diamond cubic Si (Fd3̄m), substitutional gold complexed with interstitial carbon, charge 0, spin 3/2, about Cs symmetry, nucleus: Si with 3 Si at 2.34 to 2.35 Å and 1 Au at 2.49 Å, 5.06 Å from the atom with the most spin, mean of 2 alike by PBEsol on HSE06 geometries (remark: a state with opposed spins is lower; the ground state is unsure; not a gapped ground state in this method) => integrated spin magnetization in the atom's Voronoi volume 0.203 electrons